Calculated properties

- rhombohedral Na2PbCdCl6 (No. 146), neutral lead on the sodium site (Pb_Na) (site 2 of 2), 30-atom supercell: r2SCAN average outward displacement of the defect's nearest neighbors 0.106 Å, largest atomic shift in the host crystal 0.209 Å
- rhombohedral RbScTl2I6 (No. 146), neutral scandium on the thallium site (Sc_Tl) (site 2 of 2), 30-atom supercell: r2SCAN average outward displacement of the defect's nearest neighbors -0.478 Å, largest atomic shift in the host crystal 0.800 Å
- SrMg6Ga2 (P4/mmm), neutral Sr vacancy, 36-atom cell: r2SCAN average outward displacement of the defect's nearest neighbors -0.028 Å, largest atomic shift in the host crystal 0.085 Å
- orthorhombic Au14CuGe (No. 38), neutral germanium on the gold site (Ge_Au) (site 4 of 7), 32-atom supercell: r2SCAN average outward displacement of the defect's nearest neighbors -0.009 Å, largest atomic shift in the host crystal 0.083 Å
- tetragonal La2CoAl8 (No. 123), neutral aluminum on the lanthanum site (Al_La), 33-atom supercell: r2SCAN average outward displacement of the defect's nearest neighbors -0.167 Å, largest atomic shift in the host crystal 0.498 Å
- La7In (Fm-3m), neutral In-on-La antisite (next to 2 In and 10 La), 32-atom cell: r2SCAN average outward displacement of the defect's nearest neighbors -0.126 Å, largest atomic shift in the host crystal 0.190 Å
- orthorhombic La2PdSi3 (No. 69), neutral palladium-site vacancy (V_Pd), 24-atom supercell: r2SCAN average outward displacement of the defect's nearest neighbors 0.019 Å, largest atomic shift in the host crystal 0.043 Å
- hexagonal VNbCSn (No. 187), neutral vanadium-site vacancy (v_V), 32-atom supercell: r2SCAN average outward displacement of the defect's nearest neighbors 0.037 Å, largest atomic shift in the host crystal 0.109 Å
- rhombohedral Ga6AlN3P4 (No. 160), neutral aluminum on the gallium site (Al_Ga) (site 2 of 6), 42-atom supercell: r2SCAN average outward displacement of the defect's nearest neighbors 0.004 Å, largest atomic shift in the host crystal 0.013 Å
- orthorhombic InGa3P2As2 (No. 25), neutral phosphorus-site vacancy (V_P) (next to 2 Ga and 2 In), 32-atom supercell: r2SCAN average outward displacement of the defect's nearest neighbors -0.151 Å, largest atomic shift in the host crystal 0.467 Å
- YbGa2Al2 (I4/mmm), neutral Al-on-Yb antisite, 25-atom cell: r2SCAN average outward displacement of the defect's nearest neighbors -0.011 Å, largest atomic shift in the host crystal 0.024 Å
- rhombohedral Co2AgAl4 (No. 166), neutral silver on the cobalt site (Ag_Co), 28-atom supercell: r2SCAN average outward displacement of the defect's nearest neighbors 0.130 Å, largest atomic shift in the host crystal 0.140 Å
- Hf6C3N2O (P-1), neutral N-on-C antisite (site 1 of 2), 36-atom cell: r2SCAN average outward displacement of the defect's nearest neighbors 0.013 Å, largest atomic shift in the host crystal 0.029 Å
- tetragonal MgRh4In3 (No. 139), neutral rhodium-site vacancy (V_Rh), 32-atom supercell: r2SCAN average outward displacement of the defect's nearest neighbors -0.026 Å, largest atomic shift in the host crystal 0.039 Å
- orthorhombic TiHfCN (No. 25), neutral hafnium on the titanium site (Hf_Ti) (next to 4 C and 2 N), 32-atom supercell: r2SCAN average outward displacement of the defect's nearest neighbors 0.032 Å, largest atomic shift in the host crystal 0.041 Å
- tetragonal Mg3ScNi4 (No. 123), neutral nickel-site vacancy (V_Ni) (next to 8 Mg and 6 Ni), 32-atom supercell: r2SCAN average outward displacement of the defect's nearest neighbors 0.006 Å, largest atomic shift in the host crystal 0.116 Å
- monoclinic In4Ga4Se5Te3 (No. 6), neutral tellurium on the selenium site (Te_Se) (site 2 of 5), 32-atom supercell: r2SCAN+D3(BJ) average outward displacement of the defect's nearest neighbors 0.068 Å, largest atomic shift in the host crystal 0.108 Å
- Mo2CrPtN (P4/mmm), neutral N vacancy, 30-atom cell: r2SCAN (remark: doubtful) average outward displacement of the defect's nearest neighbors -0.129 Å, largest atomic shift in the host crystal 0.219 Å
- monoclinic TaW8Mo3 (No. 12), neutral tantalum on the molybdenum site (Ta_Mo) (next to 2 Mo and 6 W), 36-atom supercell: r2SCAN average outward displacement of the defect's nearest neighbors 0.020 Å, largest atomic shift in the host crystal 0.021 Å
- Sr2Zn7In (P-4m2), neutral Sr vacancy, 30-atom cell: r2SCAN average outward displacement of the defect's nearest neighbors -0.034 Å, largest atomic shift in the host crystal 0.133 Å
- cubic PuRh3 (No. 221), neutral plutonium-site vacancy (V_Pu), 32-atom supercell: PBEsol average outward displacement of the defect's nearest neighbors -0.070 Å, largest atomic shift in the host crystal 0.070 Å
- trigonal Mg4Sn3Ge3O16 (No. 156), neutral magnesium-site vacancy (V_Mg) (site 1 of 4), 26-atom supercell: r2SCAN average outward displacement of the defect's nearest neighbors 0.165 Å, largest atomic shift in the host crystal 1.067 Å
- orthorhombic Sr5Ge2Sb (No. 69), neutral antimony on the germanium site (Sb_Ge), 32-atom supercell: r2SCAN average outward displacement of the defect's nearest neighbors 0.088 Å, largest atomic shift in the host crystal 0.132 Å
- orthorhombic Ta3Ir5 (No. 65), neutral iridium-site vacancy (V_Ir) (site 1 of 3), 32-atom supercell: r2SCAN average outward displacement of the defect's nearest neighbors -0.039 Å, largest atomic shift in the host crystal 0.198 Å